interstitial F atom in the vicinity of the a-HfO2/a-InGaZn4O7 interface, 4.6 Å from interface 1 in a-HfO2, bonded to 2 Hf for q = +1 and to 3 Hf for q = -1
functional: HSE06 hybrid DFT
remark: one site in one model; includes a wider rearrangement of the stack; involves a charge at which the stack's own anions bond to each other; its depth differs with its charge; this method missed its lab check
thermodynamic charge-state transition energy (+1/-1) measured from the valence band top of amorphous InGaZn4O7: 1.44 eV
energy from the +1/-1 transition level up to the amorphous InGaZn4O7 CBM: 1.03 eV
thermodynamic charge-state transition energy (+1/-1) measured from the valence band top of amorphous HfO2: 1.28 eV
energy from the +1/-1 transition level up to the amorphous HfO2 CBM: 4.28 eV

tetragonal intermetallic Ru2Al3 in I4/mmm, tetragonal, vacancy-mediated zinc diffusion, Al sublattice, paired with V_Al, rich limits at the elemental references or the onset of spontaneous vacancy formation, other compounds not considered
functional: r2SCAN meta-GGA
remark: this method missed its lab check; an upper bound; diffusion in real samples may be far faster
Ru-rich activation energy for diffusion via equilibrium vacancies: 2.92 eV
Al-rich activation energy for diffusion via equilibrium vacancies: 4.19 eV

bare a-Al2O3, surface Al atom (bonded to 3 O, and to 2 O of the adsorbate; 0.5 Å below the adsorbate-free surface's top heavy atom) beside reacted acetylacetone (enol) (split into C5H7O2 (on Al) and H (on O)), adsorption density 0.90 nm⁻²
functional: PBEsol ΔSCF on r2SCAN+rVV10 geometries
remark: one small patch, and a learned potential made the glass; other products may be lower
aluminum 2p3/2 core-electron binding energy shift (ΔCEBE) from the same level in the substrate: -0.02 eV

the aqueous cleavage of the Si-O bond of Si(NH2)(OH)2-OSiH3 (a cluster model of silicon oxynitride) by H3PO4 with H3O⁺, 3 further explicit waters, etchant at 1 mol/L, its parts already together, associative path
functional: ωB97M-V/SMD//B3LYP-D4
remark: this method missed its lab check
Gibbs free energy change for forming the third intermediate (adduct) from the isolated reactants at 25 °C: -6.9 kJ/mol
Gibbs free energy of TS4 (Si–O cleavage and H transfer) relative to the separated reactants at 25 °C: 21.7 kJ/mol
relative Gibbs energy of intermediate 4 (adduct, 25 °C, separated reactants taken as zero): -32.1 kJ/mol
relative Gibbs energy of TS5 (H transfer, 25 °C, separated reactants = 0): 6.5 kJ/mol
relative Gibbs energy of intermediate 5 (adduct, 25 °C, separated reactants = 0): 3.9 kJ/mol
Gibbs free energy of TS6 (Si-O bond cleavage) relative to the separated reactants at 25 °C: 9.2 kJ/mol

hafnium zirconium oxide (HfZrO4) in Pc, monoclinic, Pt(Hf) defect, polar orthorhombic phase, Hf and Zr in alternate (001) planes, charge -4, atom: O with 1 Pt at 2.03 Å, 2 Zr at 2.06 to 2.57 Å, 1 Hf at 2.10 Å and 2 O at 2.52 to 2.53 Å, 2.0 Å from the defect
functional: HSE06 ΔSCF on r2SCAN geometries
remark: such values missed their lab check
O 1s XPS chemical shift vs. the equivalent site in the defect-free crystal: -0.45 eV
O 1s core-level shift with respect to the site-averaged pristine bulk value: -0.69 eV

monoclinic ZrO2 in P21/c, Si on Zr's site next to a vacancy of O, charge -1, spin 1/2, on the O site with 3 Zr at a mean 2.09 Å, about C1 symmetry, nucleus: Zr with 7 O at 2.04 to 2.29 Å, 3.41 Å from the atom with the most spin
functional: DD-PBE0 on HSE06 geometries
remark: the isotropic part lacks core polarization
Zr-91 spin-dipolar hyperfine constant A_dip (A∥ = A_iso + 2A_dip): -1.00 MHz

aqueous cleavage of the Si-As bond of SiH2(OH)-AsH2 (a cluster model of arsenic-doped silicon) by HF with H3O⁺, extra explicit H2O: 3, etchant: 1 mol/L, preassociated, mechanism: associative
functional: ωB97M-V/SMD//B3LYP-D4
remark: this method missed its lab check
electronic complexation energy (reactant complex minus separated reactants): -31.7 kJ/mol
ΔE_elec of TS1 (Si–F formation, 3 H transfers) vs. separated reactants: -6.7 kJ/mol
relative electronic energy of the first intermediate (adduct, separated reactants = 0): -55.4 kJ/mol
electronic energy ΔE of the second TS (transfer of H) measured from the separated reactants: -4.4 kJ/mol
relative electronic energy of the second intermediate (adduct, separated reactants set to zero): -44.1 kJ/mol
electronic energy of the third saddle point (H transfer) relative to the separated-reactant limit: -28.9 kJ/mol

amorphous Ga-Zn-O with Ga:Zn = 5:1, 11 non-hydroxyl O atoms (those within 4 Å of the defect) at interstitial H (charge +1; as a hydroxyl; nearest metals Ga at 2.4 Å, Ga at 2.4 Å, Ga at 2.5 Å, Ga at 2.9 Å and Zn at 3.1 Å)
functional: r2SCAN meta-GGA
remark: not checked against measurements; a learned potential made the glass; without the cell's charged background, about 0.2 eV higher per unit of positive charge
mean initial-state chemical shift in O 1s binding energy with respect to the same sites in the defect-free host: 0.22 eV

amorphous In-Ga-O with In:Ga = 1:2, O atom (bonded to 3 Ga; 3.84 Å from the defect) at interstitial H (charge -1; as H on metal; nearest metals Ga at 1.6 Å, In at 1.9 Å, Ga at 2.9 Å, Ga at 3.3 Å and In at 3.6 Å)
functional: r2SCAN meta-GGA
remark: such values missed their lab check; a learned potential made the glass; usually not the lowest form at this charge
nuclear quadrupole coupling constant C_Q of ¹⁷O: 5.21 MHz
quadrupolar asymmetry parameter ηQ: 0.35

Fe 6-atom cluster supported on TiN(111) with a complete O layer occupying the next layer of N sites, putative global minimum, unreacted with the surface
functional: r2SCAN+rVV10
remark: this method missed its lab check; a larger cell may hold a lower, longer shape; an idealized termination
dissociation energy for loss of one atom as an isolated adatom: 1.02 eV

initially bare Ir(100), after adsorbing 13.6 Br per nm², reaction Br(g) → Br(surface), 1.18 nm² cell
functional: r2SCAN+rVV10
remark: this method missed its lab check; a rebuilt layer, which a real surface needn't reach
mean ΔE_rxn from zero up to this coverage: -2.52 eV

C2H5* → CH3* + CH2* on the Si-terminated HfSi(210) surface (b < c < a)
functional: rev-vdW-DF2
remark: not checked against measurements
energy of reaction with all species adsorbed separately: -0.07 eV

α-quartz SiO2, O(i)-S(O) associate, charge -1, spin 1/2, about C1 symmetry, nucleus: O with 2 Si at 1.59 to 1.77 Å, part of the defect, 2.4 Å from the atom with the most spin
functional: HSE06 hybrid DFT
remark: this charge is never the stable one; the sign means little, as η is near 1
nuclear quadrupole coupling constant of ¹⁷O: 4.20 MHz
electric field gradient asymmetry parameter: 0.96

bare Mo(110), Hf atom (bonded to 4 N) of intact adsorbed Hf(NEtMe)4, coverage 0.65 per nm²
functional: r2SCAN+rVV10
shortest Hf-N bond distance: 2.08 Å
largest bonded Hf–N distance: 2.19 Å
vertical offset Δz from the highest non-H atom of the pre-adsorption surface: 2.7 Å

a-InGaZnO (In:Ga:Zn = 1:1:2), O atom (bonded to 2 In, 1 Ga and 1 Zn at 1.89 to 2.27 Å), non-defective cell, melt-quench realization 8
functional: r2SCAN meta-GGA
remark: such values missed their lab check; a learned potential made the glass
nuclear quadrupole coupling constant C_Q of ¹⁷O: -2.74 MHz
quadrupolar asymmetry parameter ηQ: 0.53

amorphous In-Ga-Zn oxide (In:Ga:Zn = 1:3:6), O atom (of a hydroxyl; neighbours Ga at 1.93 Å (which has 4 O), Zn at 2.09 Å (4 O); H at 0.971 Å; 0.97 Å from the defect) at interstitial H (charge +1; as a hydroxyl; nearest metals Ga at 2.5 Å, Zn at 2.6 Å, In at 3.0 Å, Zn at 3.0 Å and Zn at 3.1 Å)
functional: r2SCAN with a full core hole
remark: such values missed their lab check; a learned potential made the glass
defect-induced shift of the same atom's O K-edge onset: 1.78 eV
O K-edge XAS centroid shift vs. the same atom in the defect-free structure: 0.89 eV